Relaxed structures from a DFT study of Te on As's site next to a vacancy of Ga in GaAs (F-43m)

They can include metastable forms and reference structures, such as a clean host or a free molecule. Learned potentials proposed many of the starting structures, and made any amorphous part.

A periodic cell (As107Ga107Te, charge -2), relaxed in HSE06:
215
Lattice="0 0 -17.0037 17.0042 0 0 0 -17.0043 0" pbc="T T T"
Ga -0.001 -11.369 -17
Ga 5.663 -11.342 -16.996
Ga 2.831 -8.509 -16.999
Ga 8.508 -8.508 -17.001
Ga 5.676 -5.676 -17
Ga 11.342 -5.663 -16.996
Ga 2.878 -2.879 -16.957
Ga 8.509 -2.831 -16.999
Ga 11.369 0.001 -17
Ga 2.753 -14.224 -16.903
Ga 14.224 -2.752 -16.903
As 1.255 -15.732 -15.745
As 15.732 -1.255 -15.745
As 7.078 -15.588 -15.588
As 12.789 -15.593 -15.591
As 4.246 -12.756 -15.592
As 9.927 -12.759 -15.586
As 15.593 -12.789 -15.591
As 1.414 -9.927 -15.587
As 7.086 -9.92 -15.586
As 12.759 -9.927 -15.586
As 4.246 -7.082 -15.584
As 9.92 -7.086 -15.586
As 15.587 -7.078 -15.588
As 1.39 -4.236 -15.561
As 7.082 -4.246 -15.584
As 12.756 -4.245 -15.592
As 4.236 -1.39 -15.561
As 9.927 -1.414 -15.587
Ga 2.745 -16.899 -14.232
Ga 0.081 -14.239 -14.239
Ga 5.656 -14.168 -14.167
Ga 11.362 -14.191 -14.189
Ga 14.191 -11.363 -14.189
Ga 2.835 -11.346 -14.166
Ga 8.507 -11.342 -14.173
Ga -0.001 -8.505 -14.175
Ga 5.666 -8.502 -14.17
Ga 11.342 -8.508 -14.173
Ga 2.818 -5.659 -14.173
Ga 8.502 -5.666 -14.17
Ga 14.168 -5.656 -14.167
Ga 5.659 -2.818 -14.173
Ga 11.346 -2.835 -14.166
Ga 16.899 -2.745 -14.231
Ga 14.239 -0.081 -14.238
Ga 8.505 0.001 -14.175
As 4.242 -15.592 -12.76
As 9.926 -15.586 -12.758
As 15.592 -15.592 -12.791
As 1.409 -12.762 -12.763
As 7.088 -12.754 -12.754
As 12.76 -12.76 -12.759
As 4.251 -9.918 -12.752
As 9.921 -9.922 -12.753
As 15.587 -9.926 -12.758
As 1.413 -7.086 -12.751
As 7.083 -7.083 -12.752
As 12.754 -7.088 -12.754
As 9.918 -4.251 -12.752
As 4.244 -4.244 -12.756
As 15.592 -4.242 -12.76
As 1.407 -1.407 -12.791
As 7.085 -1.413 -12.751
As 12.762 -1.409 -12.763
Ga 17.001 -17.001 -11.369
Ga 14.191 -14.191 -11.363
Ga 2.809 -2.809 -11.363
Ga 5.66 -16.995 -11.343
Ga 2.835 -14.166 -11.347
Ga 8.507 -14.173 -11.341
Ga 0.006 -11.346 -11.346
Ga 5.669 -11.337 -11.337
Ga 11.345 -11.345 -11.343
Ga 2.831 -8.502 -11.337
Ga 8.503 -8.503 -11.338
Ga 14.173 -8.507 -11.341
Ga 5.661 -5.661 -11.342
Ga 11.337 -5.669 -11.337
Ga 16.995 -5.66 -11.343
Ga 8.502 -2.831 -11.337
Ga 14.166 -2.835 -11.347
Ga 11.346 -0.006 -11.346
As 1.413 -15.587 -9.929
As 7.086 -15.587 -9.921
As 12.759 -15.587 -9.927
As 4.251 -12.752 -9.919
As 9.922 -12.755 -9.92
As 15.587 -12.759 -9.927
As 1.415 -9.921 -9.922
As 7.085 -9.919 -9.918
As 12.754 -9.922 -9.92
As 4.249 -7.082 -9.92
As 9.918 -7.085 -9.918
As 15.587 -7.086 -9.921
As 12.752 -4.251 -9.919
As 1.415 -4.245 -9.928
As 7.082 -4.249 -9.92
As 4.244 -1.415 -9.928
As 9.921 -1.415 -9.922
As 15.587 -1.413 -9.929
Ga 2.83 -16.999 -8.51
Ga 8.507 -17.001 -8.506
Ga -0.001 -14.175 -8.505
Ga 5.667 -14.17 -8.503
Ga 11.343 -14.174 -8.505
Ga 2.832 -11.337 -8.503
Ga 8.504 -11.339 -8.502
Ga 14.174 -11.343 -8.505
Ga 5.666 -8.501 -8.502
Ga 11.339 -8.504 -8.502
Ga 17.001 -8.507 -8.506
Ga 2.828 -5.662 -8.508
Ga 8.501 -5.666 -8.502
Ga 14.17 -5.667 -8.503
Ga 5.662 -2.828 -8.508
Ga 11.337 -2.832 -8.503
Ga 16.998 -2.83 -8.51
Ga 14.175 0.001 -8.505
As 4.247 -15.584 -7.085
As 9.922 -15.588 -7.084
As 15.588 -15.588 -7.079
As 1.414 -12.75 -7.088
As 7.085 -12.753 -7.083
As 12.756 -12.756 -7.085
As 4.25 -9.919 -7.083
As 9.92 -9.92 -7.084
As 15.588 -9.922 -7.084
As 1.417 -7.09 -7.091
As 7.084 -7.084 -7.084
As 12.753 -7.085 -7.083
As 9.919 -4.25 -7.083
As 4.25 -4.25 -7.087
As 15.584 -4.247 -7.084
As 1.413 -1.413 -7.09
As 7.09 -1.417 -7.091
As 12.75 -1.414 -7.088
Ga 5.677 -17 -5.677
Ga 11.345 -16.997 -5.658
Ga 2.82 -14.171 -5.662
Ga 8.505 -14.171 -5.665
Ga 14.17 -14.17 -5.653
Ga 5.663 -11.341 -5.662
Ga 11.339 -11.339 -5.667
Ga 16.997 -11.345 -5.658
Ga 2.829 -8.507 -5.664
Ga 8.502 -8.503 -5.665
Ga 14.171 -8.505 -5.665
Ga 5.666 -5.666 -5.667
Ga 11.341 -5.664 -5.662
Ga 17 -5.677 -5.676
Ga 2.828 -2.828 -5.675
Ga 8.507 -2.829 -5.664
Ga 14.171 -2.82 -5.662
Ga 0.003 -0.003 -5.652
As 4.25 -7.087 -4.25
As 1.42 -4.264 -4.265
As 7.086 -4.251 -4.25
As 4.264 -1.421 -4.265
As 1.392 -15.558 -4.241
As 7.084 -15.585 -4.247
As 12.763 -15.596 -4.24
As 4.246 -12.754 -4.246
As 9.921 -12.755 -4.249
As 15.596 -12.763 -4.239
As 1.417 -9.926 -4.246
As 7.085 -9.92 -4.249
As 12.754 -9.921 -4.249
As 9.92 -7.085 -4.249
As 15.584 -7.084 -4.247
As 12.754 -4.246 -4.246
As 9.926 -1.417 -4.246
As 15.558 -1.392 -4.241
Ga 2.883 -16.952 -2.883
Ga 16.952 -2.882 -2.883
Ga 8.51 -17 -2.83
Ga 5.663 -14.171 -2.82
Ga 11.351 -14.169 -2.832
Ga 2.813 -11.359 -2.813
Ga 14.169 -11.351 -2.832
Ga 8.505 -11.338 -2.831
Ga 5.665 -8.507 -2.829
Ga 11.338 -8.505 -2.831
Ga 16.999 -8.51 -2.83
Ga 2.829 -5.675 -2.829
Ga 8.507 -5.665 -2.829
Ga 14.171 -5.663 -2.82
Ga 5.675 -2.829 -2.829
Ga 11.359 -2.814 -2.813
Ga 14.232 -16.908 -2.743
Ga 16.908 -14.232 -2.743
As 4.24 -15.558 -1.393
As 9.929 -15.589 -1.413
As 1.412 -12.785 -1.41
As 7.089 -12.751 -1.414
As 12.769 -12.769 -1.406
As 4.247 -9.925 -1.417
As 9.924 -9.924 -1.414
As 15.589 -9.929 -1.413
As 1.413 -7.089 -1.413
As 7.091 -7.091 -1.417
As 12.75 -7.088 -1.414
As 4.263 -4.263 -1.421
As 9.925 -4.247 -1.417
As 15.557 -4.24 -1.393
As 7.089 -1.413 -1.413
As 12.785 -1.412 -1.41
Te 1.271 -1.271 -1.28
As 15.749 -15.749 -1.247
Ga 14.246 -14.245 -0.075
Ga 8.506 -14.176 0.001
Ga 11.35 -11.35 -0.005
Ga 14.176 -8.506 0.002
Ga 0.002 -5.652 -0.004
Ga 5.652 -0.003 -0.004

A periodic cell (As107Ga107Te, charge -1, net moment 1 μB), relaxed in HSE06:
215
Lattice="0 0 -17.0037 17.0042 0 0 0 -17.0043 0" pbc="T T T"
Ga 8.501 -14.171 -17.001
Ga 14.108 -14.129 -16.962
Ga 11.328 -11.327 -17
Ga 14.175 -8.492 -16.998
Ga 11.354 -5.651 -16.995
Ga 0.007 -5.638 -16.997
Ga 8.502 -2.83 -17.002
Ga 5.653 -0.002 -16.999
Ga 14.273 -2.754 -16.91
As 15.762 -1.238 -15.705
As 1.4 -15.628 -15.604
As 7.085 -15.592 -15.589
As 12.759 -15.61 -15.555
As 4.236 -12.772 -15.596
As 9.92 -12.756 -15.584
As 15.583 -12.747 -15.576
As 1.414 -9.919 -15.59
As 7.08 -9.922 -15.588
As 12.753 -9.915 -15.586
As 4.245 -7.077 -15.587
As 9.923 -7.08 -15.588
As 15.591 -7.074 -15.587
As 7.084 -4.251 -15.588
As 1.413 -4.213 -15.591
As 12.776 -4.228 -15.59
As 4.239 -1.437 -15.604
As 9.926 -1.418 -15.586
Ga 5.661 -14.18 -14.175
Ga 11.337 -14.182 -14.167
Ga 16.986 -14.219 -14.187
Ga 2.825 -11.349 -14.179
Ga 8.499 -11.339 -14.172
Ga 14.169 -11.33 -14.161
Ga 5.659 -8.501 -14.176
Ga 11.335 -8.5 -14.169
Ga 17.002 -8.495 -14.173
Ga 8.499 -5.668 -14.171
Ga 14.17 -5.657 -14.166
Ga 2.815 -5.644 -14.189
Ga 5.659 -2.83 -14.18
Ga 11.345 -2.839 -14.166
Ga 16.922 -2.778 -14.233
Ga 14.23 -0.103 -14.215
Ga 2.817 -0.026 -14.187
Ga 8.504 -0.004 -14.171
As 4.242 -15.597 -12.763
As 15.563 -15.61 -12.758
As 1.408 -12.772 -12.768
As 7.079 -12.757 -12.757
As 12.752 -12.756 -12.751
As 4.244 -9.926 -12.761
As 9.916 -9.921 -12.754
As 15.588 -9.913 -12.75
As 1.417 -7.077 -12.759
As 7.08 -7.088 -12.756
As 12.752 -7.084 -12.753
As 9.916 -4.254 -12.753
As 4.247 -4.25 -12.757
As 15.592 -4.244 -12.759
As 1.4 -1.437 -12.765
As 7.083 -1.421 -12.756
As 9.916 -15.59 -12.748
As 12.75 -1.418 -12.75
Ga 0.005 -0.002 -11.351
Ga 2.829 -14.18 -11.344
Ga 8.498 -14.174 -11.338
Ga 14.174 -14.181 -11.341
Ga 5.663 -11.338 -11.341
Ga 11.336 -11.338 -11.337
Ga 17 -11.344 -11.342
Ga 2.828 -8.501 -11.346
Ga 8.5 -8.502 -11.338
Ga 14.17 -8.497 -11.333
Ga 5.662 -5.666 -11.342
Ga 11.336 -5.667 -11.335
Ga 16.999 -5.66 -11.344
Ga 2.824 -2.83 -11.346
Ga 8.502 -2.835 -11.337
Ga 14.168 -2.84 -11.343
Ga 5.663 -0.005 -11.341
Ga 11.339 -0.006 -11.336
As 1.416 -15.592 -9.92
As 7.082 -15.591 -9.922
As 12.752 -15.589 -9.918
As 4.247 -12.757 -9.926
As 9.917 -12.755 -9.921
As 15.585 -12.756 -9.92
As 1.416 -9.922 -9.925
As 7.082 -9.921 -9.922
As 12.752 -9.918 -9.919
As 4.249 -7.088 -9.924
As 9.918 -7.086 -9.919
As 15.589 -7.081 -9.92
As 1.417 -4.251 -9.92
As 7.083 -4.253 -9.921
As 12.754 -4.252 -9.915
As 4.248 -1.421 -9.921
As 9.919 -1.42 -9.917
As 15.589 -1.419 -9.925
Ga 0.003 -14.171 -8.504
Ga 5.667 -14.174 -8.506
Ga 11.336 -14.173 -8.504
Ga 2.832 -11.339 -8.505
Ga 8.501 -11.337 -8.503
Ga 14.172 -11.334 -8.502
Ga 0 -8.497 -8.504
Ga 5.666 -8.502 -8.505
Ga 11.338 -8.5 -8.5
Ga 2.833 -5.668 -8.505
Ga 8.503 -5.667 -8.501
Ga 14.173 -5.666 -8.498
Ga 0.002 -2.83 -8.502
Ga 5.667 -2.835 -8.503
Ga 11.34 -2.834 -8.498
Ga 2.833 -0.004 -8.5
Ga 8.501 -0.004 -8.503
Ga 14.174 -0.005 -8.505
As 4.256 -15.59 -7.089
As 9.918 -15.589 -7.087
As 15.591 -15.591 -7.088
As 1.42 -12.756 -7.084
As 7.084 -12.755 -7.088
As 12.752 -12.752 -7.087
As 4.251 -9.921 -7.088
As 9.919 -9.919 -7.085
As 15.587 -9.911 -7.087
As 1.417 -7.08 -7.081
As 7.086 -7.086 -7.086
As 12.755 -7.083 -7.081
As 4.251 -4.254 -7.088
As 9.922 -4.252 -7.082
As 15.592 -4.251 -7.083
As 1.418 -1.418 -7.079
As 7.088 -1.42 -7.085
As 12.761 -1.419 -7.079
Ga 0.002 -17 -5.656
Ga 2.837 -14.182 -5.667
Ga 8.501 -14.173 -5.669
Ga 14.173 -14.174 -5.677
Ga 0.005 -11.327 -5.677
Ga 5.667 -11.338 -5.668
Ga 11.339 -11.334 -5.666
Ga 2.836 -8.5 -5.67
Ga 8.504 -8.5 -5.667
Ga 14.177 -8.492 -5.66
Ga 0.009 -5.651 -5.65
Ga 5.669 -5.667 -5.668
Ga 11.344 -5.662 -5.661
Ga 2.838 -2.839 -5.659
Ga 8.507 -2.834 -5.664
Ga 14.187 -2.831 -5.656
Ga 5.668 -0.006 -5.665
Ga 11.336 -0.003 -5.669
As 7.087 -15.589 -4.253
As 12.75 -15.58 -4.254
As 4.253 -12.756 -4.253
As 9.918 -12.752 -4.253
As 15.58 -12.738 -4.268
As 1.418 -9.915 -4.251
As 7.086 -9.918 -4.253
As 4.251 -7.084 -4.252
As 7.089 -4.252 -4.251
As 4.255 -1.418 -4.254
As 1.45 -15.61 -4.245
As 12.755 -9.914 -4.249
As 9.923 -7.083 -4.25
As 15.59 -7.072 -4.241
As 1.413 -4.227 -4.228
As 12.762 -4.246 -4.243
As 9.926 -1.419 -4.244
As 15.618 -1.436 -4.234
Ga 0.042 -14.129 -2.897
Ga 14.133 -0.048 -2.871
Ga 5.664 -14.18 -2.831
Ga 11.327 -14.174 -2.831
Ga 2.843 -11.33 -2.836
Ga 8.502 -11.334 -2.833
Ga 14.174 -11.328 -2.83
Ga 0.006 -8.492 -2.83
Ga 5.671 -8.497 -2.835
Ga 11.344 -8.492 -2.828
Ga 2.838 -5.657 -2.835
Ga 8.506 -5.666 -2.831
Ga 14.195 -5.636 -2.809
Ga 5.662 -2.84 -2.836
Ga 11.348 -2.831 -2.818
Ga 2.79 -0.102 -2.774
Ga 8.499 -0.005 -2.831
Ga 0.094 -2.754 -2.731
As 4.247 -15.61 -1.441
As 9.917 -15.591 -1.414
As 7.085 -12.755 -1.42
As 1.428 -12.747 -1.421
As 12.737 -12.738 -1.425
As 4.254 -9.913 -1.417
As 9.918 -9.911 -1.418
As 15.59 -9.913 -1.415
As 1.417 -7.074 -1.414
As 7.085 -7.081 -1.416
As 12.763 -7.072 -1.414
As 9.922 -4.251 -1.412
As 4.245 -4.244 -1.413
As 15.604 -4.208 -1.4
As 7.08 -1.419 -1.416
As 12.77 -1.436 -1.387
Te 15.758 -15.727 -1.246
As 1.3 -1.237 -1.242
Ga 2.771 -2.778 -0.082
Ga 11.349 -17 0.001
Ga 2.818 -14.219 -0.019
Ga -0.001 -11.34 -0.002
Ga 5.662 -11.344 -0.005
Ga 2.831 -8.495 -0.002
Ga 8.5 -8.497 0
Ga 5.66 -5.66 -0.005

A periodic cell (As107Ga107Te, net moment 2 μB), relaxed in HSE06:
215
Lattice="0 0 -17.0037 17.0042 0 0 0 -17.0043 0" pbc="T T T"
Ga 2.791 -14.233 -16.982
Ga 8.5 -14.17 -16.999
Ga 14.115 -14.111 -16.968
Ga 11.329 -11.325 -17
Ga 2.835 -8.499 -17
Ga 14.174 -8.497 -16.999
Ga 0.009 -5.657 -16.995
Ga 5.665 -5.662 -16.999
Ga 8.503 -2.831 -17
Ga 14.236 -2.788 -16.982
Ga 5.66 -0.006 -16.995
As 1.345 -15.717 -15.66
As 15.721 -1.342 -15.66
As 7.084 -15.588 -15.585
As 12.756 -15.594 -15.574
As 4.232 -12.774 -15.589
As 9.922 -12.754 -15.585
As 15.597 -12.752 -15.574
As 1.418 -9.92 -15.587
As 7.082 -9.924 -15.586
As 12.757 -9.918 -15.585
As 4.253 -7.085 -15.583
As 9.927 -7.078 -15.586
As 15.592 -7.081 -15.585
As 1.427 -4.248 -15.577
As 7.088 -4.25 -15.583
As 12.777 -4.228 -15.589
As 4.251 -1.423 -15.577
As 9.923 -1.414 -15.587
Ga 2.813 -16.992 -14.191
Ga 0.022 -14.233 -14.213
Ga 5.663 -14.174 -14.17
Ga 11.336 -14.172 -14.164
Ga 2.832 -11.344 -14.172
Ga 8.503 -11.337 -14.17
Ga 14.175 -11.332 -14.163
Ga 0.004 -8.499 -14.169
Ga 5.669 -8.503 -14.169
Ga 11.34 -8.499 -14.17
Ga 2.837 -5.666 -14.168
Ga 8.506 -5.665 -14.169
Ga 14.178 -5.659 -14.17
Ga 5.669 -2.833 -14.168
Ga 11.348 -2.828 -14.172
Ga 16.996 -2.81 -14.191
Ga 8.503 0 -14.169
Ga 14.237 -0.019 -14.214
As 4.248 -15.59 -12.756
As 9.919 -15.588 -12.75
As 15.593 -15.589 -12.755
As 1.415 -12.774 -12.773
As 7.084 -12.753 -12.754
As 12.756 -12.753 -12.752
As 4.25 -9.922 -12.754
As 9.92 -9.917 -12.754
As 15.591 -9.915 -12.75
As 1.421 -7.085 -12.751
As 7.087 -7.084 -12.752
As 12.757 -7.08 -12.754
As 9.925 -4.246 -12.754
As 15.594 -4.245 -12.756
As 1.427 -1.423 -12.753
As 7.088 -1.417 -12.751
As 12.778 -1.412 -12.773
As 4.255 -4.251 -12.75
Ga 11.352 -17.001 -11.347
Ga 2.834 -14.174 -11.341
Ga 8.501 -14.17 -11.336
Ga 14.176 -14.172 -11.34
Ga 0.001 -11.348 -11.346
Ga 5.668 -11.336 -11.336
Ga 11.338 -11.334 -11.337
Ga 2.835 -8.503 -11.336
Ga 8.504 -8.5 -11.336
Ga 14.173 -8.497 -11.335
Ga 0.006 -5.662 -11.339
Ga 5.67 -5.666 -11.334
Ga 11.34 -5.664 -11.337
Ga 2.837 -2.833 -11.335
Ga 8.506 -2.831 -11.336
Ga 14.178 -2.831 -11.342
Ga 0.009 -0.006 -11.344
Ga 5.665 -0.002 -11.339
As 1.419 -15.588 -9.92
As 7.083 -15.587 -9.922
As 12.757 -15.586 -9.92
As 4.25 -12.753 -9.921
As 9.918 -12.751 -9.921
As 15.589 -12.754 -9.92
As 1.418 -9.924 -9.923
As 7.085 -9.917 -9.919
As 12.754 -9.915 -9.921
As 4.252 -7.084 -9.917
As 9.921 -7.081 -9.919
As 15.591 -7.079 -9.921
As 1.421 -4.25 -9.916
As 7.087 -4.248 -9.917
As 12.757 -4.246 -9.921
As 4.253 -1.417 -9.916
As 9.927 -1.415 -9.923
As 15.592 -1.415 -9.92
Ga 8.5 -17.002 -8.504
Ga 0.005 -14.17 -8.504
Ga 5.669 -14.17 -8.504
Ga 11.336 -14.169 -8.506
Ga 2.835 -11.337 -8.501
Ga 8.502 -11.334 -8.502
Ga 14.172 -11.332 -8.506
Ga 0.001 -8.497 -8.504
Ga 5.668 -8.5 -8.501
Ga 11.337 -8.499 -8.502
Ga 2.835 -5.665 -8.498
Ga 8.504 -5.665 -8.501
Ga 14.173 -5.665 -8.504
Ga 0.004 -2.831 -8.502
Ga 5.669 -2.831 -8.498
Ga 11.34 -2.831 -8.502
Ga 2.835 0 -8.501
Ga 14.174 -0.001 -8.504
As 4.254 -15.588 -7.085
As 9.915 -15.584 -7.09
As 15.59 -15.586 -7.088
As 1.419 -12.754 -7.083
As 7.083 -12.751 -7.086
As 12.751 -12.748 -7.091
As 4.251 -9.917 -7.084
As 9.919 -9.915 -7.086
As 15.588 -9.912 -7.089
As 1.418 -7.078 -7.077
As 7.085 -7.081 -7.084
As 12.754 -7.08 -7.086
As 15.591 -4.25 -7.086
As 4.25 -4.246 -7.079
As 9.92 -4.247 -7.084
As 1.417 -1.414 -7.081
As 7.081 -1.415 -7.077
As 12.757 -1.415 -7.083
Ga -0.001 -17 -5.664
Ga 5.658 -17.001 -5.653
Ga 2.841 -14.172 -5.668
Ga 8.498 -14.169 -5.669
Ga 14.171 -14.167 -5.681
Ga 0.004 -11.325 -5.676
Ga 5.667 -11.334 -5.667
Ga 11.336 -11.333 -5.669
Ga 2.834 -8.499 -5.664
Ga 8.502 -8.499 -5.667
Ga 14.172 -8.495 -5.669
Ga 0 -5.654 -5.653
Ga 5.668 -5.664 -5.665
Ga 11.338 -5.664 -5.667
Ga 2.832 -2.828 -5.657
Ga 8.503 -2.831 -5.664
Ga 14.175 -2.837 -5.669
Ga 11.329 0 -5.676
As 12.737 -15.571 -4.267
As 9.914 -12.748 -4.253
As 15.574 -12.734 -4.267
As 7.084 -9.915 -4.25
As 12.751 -9.911 -4.253
As 9.918 -7.08 -4.25
As 1.43 -15.594 -4.249
As 7.084 -15.586 -4.247
As 4.252 -12.753 -4.248
As 1.419 -9.918 -4.248
As 4.25 -7.08 -4.248
As 15.589 -7.081 -4.247
As 1.415 -4.228 -4.227
As 7.084 -4.246 -4.248
As 12.756 -4.249 -4.249
As 4.231 -1.412 -4.227
As 9.922 -1.415 -4.248
As 15.597 -1.427 -4.249
Ga 0.036 -14.111 -2.889
Ga 14.116 -0.032 -2.889
Ga 5.665 -14.172 -2.829
Ga 11.324 -14.167 -2.834
Ga 2.841 -11.332 -2.829
Ga 8.498 -11.332 -2.832
Ga 14.171 -11.32 -2.834
Ga 0.005 -8.497 -2.831
Ga 5.669 -8.497 -2.831
Ga 11.336 -8.495 -2.832
Ga 2.834 -5.659 -2.827
Ga 8.501 -5.665 -2.831
Ga 14.175 -5.662 -2.829
Ga 0.022 -2.788 -2.768
Ga 5.663 -2.831 -2.827
Ga 11.336 -2.837 -2.829
Ga 2.791 -0.019 -2.767
Ga 8.5 -0.001 -2.831
As 4.25 -15.589 -1.412
As 9.917 -15.586 -1.415
As 1.431 -12.752 -1.407
As 7.084 -12.754 -1.415
As 12.737 -12.734 -1.431
As 4.254 -9.915 -1.413
As 9.915 -9.911 -1.417
As 15.59 -9.913 -1.415
As 1.419 -7.081 -1.413
As 7.083 -7.079 -1.414
As 12.757 -7.081 -1.415
As 9.919 -4.25 -1.413
As 4.248 -4.245 -1.411
As 15.592 -4.247 -1.412
As 7.084 -1.415 -1.413
As 12.756 -1.427 -1.408
Te 15.746 -15.74 -1.259
As 1.344 -1.341 -1.284
Ga 11.341 -17 -0.001
Ga -0.001 -11.337 -0.001
Ga 5.658 -11.348 0
Ga 8.5 -8.497 0.001
Ga 11.351 -5.654 0
Ga 2.813 -2.81 -0.009
